First-principles data

HSE06 on r2SCAN geometries predicts that an In atom (bonded to 5 O; 3.63 Å from the defect) at interstitial H (charge +1; as a hydroxyl; nearest metals Zn at 2.5 Å, Ga at 2.5 Å, Zn at 2.5 Å, Ga at 2.7 Å and Zn at 3.0 Å) in low-density amorphous structure of InGaZnO4 at 5.53 grams per cubic centimetre (remark: such values missed their lab check, which had only other elements; a learned potential made the glass) has a ¹¹⁵In NQCC (C_Q) of 551 MHz.